compound & system & method & remark & energy to release H to an interstitial site 4.9 Å into amorphous In$_{2}$O$_{3}$, Fermi level at the VBM of amorphous In$_{2}$O$_{3}$ [eV] & H dissociation energy to interstitial H 4.9 Å into a-In$_{2}$O$_{3}$, E$_{F}$ at mid-gap of a-In$_{2}$O$_{3}$ [eV] & E$_{B}$, positive when bound, relative to interstitial H 4.9 Å deep in amorphous In$_{2}$O$_{3}$, E$_{F}$ = E$_{CBM}$ of amorphous In$_{2}$O$_{3}$ [eV] \\
\hline
Al on In's site with added H near the interface of amorphous HfO2 on amorphous In2O3 & 0.3 Å into the amorphous In2O3 from interface 1 & DFT-HSE06 & one site in one model; not checked against measurements & -0.43 & -0.43 & -0.43 \\